First-principles data

When a Cu-for-Mg substitution (CuMg) in rock-salt magnesium oxide (in its lowest form at each charge) is calculated with DFT-HSE06 (remark: not checked against measurements), the relaxation volume (charge state -1, electron reservoir at the VBM) is 4.7 Å^3, the relaxation volume ΔV_rel of the -1 charge state, Fermi energy at the conduction band edge is -5.6 Å^3, the dE_f/dε_∥ ((001) biaxial strain, tension positive, charge state -1, EF = E_VBM) is -67 meV/% and the formation energy strain slope, uniaxial tension ∥ [110], q = -1, EF − E_VBM = 0 is -32 meV/%.

We ran DFT-r2SCAN on off-center H on the Ni site in cubic NiAl (nickel monoaluminide) in Pm3̄m and found that its relaxation volume V_rel calculated with a supercell of 216 lattice sites is -1.0 Å^3, its nearest defect atom–Ni distance is 1.54 Å, its Δr(H), displacement of the defect atom from the site centre is 1.30 Å and its Bader charge on the H point-defect atom is -0.70 e.

We ran DD-r²SCAN on the H–Y complex (Hᵢ–Y_Al) in wurtzite aluminum nitride (in its lowest form at each charge) (remark: not checked against measurements) and found that its relaxation volume (charge state -1, electron reservoir at the VBM) is 16.3 Å^3, its relaxation volume ΔV_rel of the -1 charge state, Fermi energy at the conduction band edge is 9.3 Å^3, its dE_f/dε_∥ ((001) biaxial strain, tension positive, charge state -1, EF = E_VBM) is -453 meV/%, its strain derivative of the defect formation energy for uniaxial stress along [100] (tensile strain positive), charge state -1, EF at the VBM, minimum over defect orientations is -183 meV/% and its max ∂E_form/∂ε for [100] uniaxial stress, tension positive, maximum taken over orientations, charge state q = -1, εF = VBM is -119 meV/%.

We ran DFT-r2SCAN on a Ni-site vacancy (VNi) in orthorhombic Al₃Ni₅ in Cmmm (site of multiplicity 2 and symmetry mmm, with the a axis shorter than b) and found that its relaxation volume V_rel calculated with a supercell of 128 lattice sites is -2.5 Å^3.

When the vacancy–Al complex (VO–AlHf) in monoclinic HfZrO₄ (HZO) in Pc (an ordered alloy, in its lowest form at each charge) is calculated with DFT-r2SCAN (remark: not checked against measurements), the relaxation volume (charge state -1, electron reservoir at the VBM) is -5.9 Å^3, the relaxation volume ΔV_rel of the -1 charge state, Fermi energy at the conduction band edge is -8.0 Å^3, the dE_f/dε_∥ ((001) biaxial strain, tension positive, charge state -1, EF = E_VBM) is 70 meV/% and the formation energy strain slope, uniaxial tension ∥ [100], q = -1, EF − E_VBM = 0 is 24 meV/%.

When the P–F complex (PSi–FO) in α-quartz silica (in its lowest form at each charge) is calculated with DD-r²SCAN (remark: not checked against measurements), the relaxation volume in charge state 0 is 19.2 Å^3, the rate of change of formation energy with (001) in-plane biaxial tensile strain at charge 0 is -94 meV/%, the strain derivative of the defect formation energy for uniaxial stress along [100] (tensile strain positive), charge state 0, minimum over defect orientations is -50 meV/% and the dE_f/dε for uniaxial stress ∥ [100] (ε > 0 in tension, q = 0, max. over orientations) is -22 meV/%.

We ran RPBE on substitutional Cu (CuCo) in hcp cobalt (remark: this method missed its lab check) and found that its relaxation volume is 1.1 Å^3, its strain derivative of the formation energy under tensile biaxial strain in the (001) plane is -17 meV/% and its formation energy change per unit tensile strain under [100] uniaxial stress is -5 meV/%.

We ran DFT-PBEsol on interstitial B in wurtzite ZnO in P63mc (in the lowest form on its migration path) (remark: not checked against measurements) and found that its relaxation volume (charge state +3, electron reservoir at the VBM) is 27.8 Å^3 and its relaxation volume ΔV_rel of the +3 charge state, Fermi energy at the conduction band edge is 32.5 Å^3.

When a Re-for-Co substitution (ReCo) in FeSi-type cobalt monosilicide is calculated with RPBE (remark: not checked against measurements), the relaxation volume is 8.5 Å^3, the local moment of the impurity atom is 0.0 Bohr magnetons, the change in total magnetic moment due to the defect is 0.0 Bohr magnetons, the strain derivative of the formation energy under tensile biaxial strain in the (001) plane is -133 meV/% and the formation energy change per unit tensile strain under [100] uniaxial stress is -48 meV/%.

When substitutional Tc on the Ga site in monoclinic Ga₂O₃ (most stable geometry for each charge state) is calculated with DFT-r2SCAN (remark: not checked against measurements), the relaxation volume (charge state +2, electron reservoir at the VBM) is 3.3 Å^3 and the relaxation volume ΔV_rel of the +2 charge state, Fermi energy at the conduction band edge is 17.8 Å^3.

When a Zn-for-Al substitution (ZnAl) in CsCl-type ruthenium aluminide is calculated with DFT-PBEsol (remark: not checked against measurements), the relaxation volume is 0.0 Å^3, the strain derivative of the formation energy under tensile biaxial strain in the (001) plane is 0 meV/% and the formation energy change per unit tensile strain under [100] uniaxial stress is 0 meV/%.

When a He interstitial defect (Heᵢ) in cubic Cu (copper) in Fm3̄m (in the lowest form on its migration path) is calculated with DFT-r2SCAN (remark: the same calculation in PBEsol missed its lab check), the relaxation volume is 10.8 Å^3.

When interstitial Na in HfSiO4 in I41/amd (in the lowest form on its migration path) is calculated with DFT-PBEsol (remark: not checked against measurements), the relaxation volume (charge state +1, electron reservoir at the VBM) is 7.8 Å^3 and the relaxation volume ΔV_rel of the +1 charge state, Fermi energy at the conduction band edge is 11.5 Å^3.

When the vacancy–vacancy complex (VO–VAl) in theta-alumina (in its lowest form at each charge) is calculated with DFT-r2SCAN (remark: not checked against measurements), the relaxation volume (charge state -1, electron reservoir at the VBM) is -2.6 Å^3, the relaxation volume ΔV_rel of the -1 charge state, Fermi energy at the conduction band edge is -9.8 Å^3, the dE_f/dε_∥ ((001) biaxial strain, tension positive, charge state -1, EF = E_VBM) is 191 meV/% and the formation energy strain slope, uniaxial tension ∥ [100], q = -1, EF − E_VBM = 0 is -15 meV/%.

When substitutional Se (SeW) in cubic W (tungsten) in Im3̄m is calculated with DFT-r2SCAN, the relaxation volume V_rel calculated with a supercell of 216 lattice sites is -0.1 Å^3, the nearest defect atom–W distance is 2.76 Å and the Bader charge on the Se point-defect atom is -0.74 e.

When a Ru-for-Hf substitution (RuHf) in monoclinic hafnium oxide in P2₁/c (in its lowest form at each charge) is calculated with DD-r²SCAN (remark: not checked against measurements), the relaxation volume in charge state 0 is -1.9 Å^3.

We ran DFT-PBEsol on an In-for-Mo substitution (InMo) in tetragonal molybdenum disilicide (remark: not checked against measurements) and found that its relaxation volume is 11.1 Å^3, its strain derivative of the formation energy under tensile biaxial strain in the (001) plane is -312 meV/% and its formation energy change per unit tensile strain under [100] uniaxial stress is -116 meV/%.

We ran RPBE on the vacancy–Sn complex (VRh–SnRh) in fcc rhodium (in the lowest form on its migration path) (remark: the same calculation in PBEsol missed its lab check) and found that its relaxation volume is 0.9 Å^3.

We ran DFT-r2SCAN on the H–Cu complex (Hᵢ–Cu_Ga) in zinc-blende gallium arsenide in F4̄3m (in its lowest form at each charge) and found that its relaxation volume (charge state -1, electron reservoir at the VBM) is 4.7 Å^3, its relaxation volume ΔV_rel of the -1 charge state, Fermi energy at the conduction band edge is -13.0 Å^3, its dE_f/dε_∥ ((001) biaxial strain, tension positive, charge state -1, EF = E_VBM) is -24 meV/% and its formation energy strain slope, uniaxial tension ∥ [110], q = -1, EF − E_VBM = 0 is -12 meV/%.

We ran DD-r²SCAN on the vacancy–Hf complex (VIn–HfIn) in monoclinic InGaZnO₄ (IGZO) in P2/m (with its cations ordered, in its lowest form at each charge) (remark: not checked against measurements) and found that its relaxation volume (charge state -1, electron reservoir at the VBM) is 0.9 Å^3 and its relaxation volume ΔV_rel of the -1 charge state, Fermi energy at the conduction band edge is -2.8 Å^3.

When substitutional Si (SiTi) in hcp titanium is calculated with RPBE (remark: the same calculation in PBEsol missed its lab check), the relaxation volume is -7.4 Å^3, the strain derivative of the formation energy under tensile biaxial strain in the (001) plane is 60 meV/% and the formation energy change per unit tensile strain under [100] uniaxial stress is 18 meV/%.

We ran DFT-r2SCAN on the vacancy–F complex (VY–FO) in cubic yttrium oxide in Ia3̄ (in its lowest form at each charge) (remark: not checked against measurements) and found that its relaxation volume (charge state -2, electron reservoir at the VBM) is 10.2 Å^3, its relaxation volume ΔV_rel of the -2 charge state, Fermi energy at the conduction band edge is 1.5 Å^3, its (dE_f/dε_∥)_min over orientations, (001) biaxial strain, tension positive, q = -2, EF = E_VBM is -111 meV/%, its maximum dE_f/dε over defect orientations for biaxial tensile strain in the (001) plane, q = -2, EF at the VBM is -80 meV/%, its strain derivative of the defect formation energy for uniaxial stress along [110] (tensile strain positive), charge state -2, EF at the VBM, minimum over defect orientations is -79 meV/% and its max ∂E_form/∂ε for [110] uniaxial stress, tension positive, maximum taken over orientations, charge state q = -2, εF = VBM is 11 meV/%.

When the P–P complex (PN–PN) in alpha-gallium nitride (in its lowest form at each charge) is calculated with DFT-HSE06 (remark: not checked against measurements), the relaxation volume in charge state 0 is 28.7 Å^3, the rate of change of formation energy with (001) in-plane biaxial tensile strain at charge 0 is -510 meV/%, the strain derivative of the defect formation energy for uniaxial stress along [100] (tensile strain positive), charge state 0, minimum over defect orientations is -177 meV/% and the dE_f/dε for uniaxial stress ∥ [100] (ε > 0 in tension, q = 0, max. over orientations) is -165 meV/%.

We ran DFT-r2SCAN on a Re-on-Al antisite defect (ReAl) in orthorhombic Al₆Re in Cmcm (site of multiplicity 8 and symmetry m..) and found that its relaxation volume V_rel calculated with a supercell of 112 lattice sites is -2.6 Å^3.